First-principles data

According to DFT-PBEsol, ordered Mg0.5Zn0.5O (No. 6) has a hole effective mass mh* harmonically averaged over directions of 0.900 m_0.